Q: What does r2SCAN give for the (010) surface plane of orthorhombic Si2Se in #63?
A: The VBM depth below vacuum is 4.86 eV.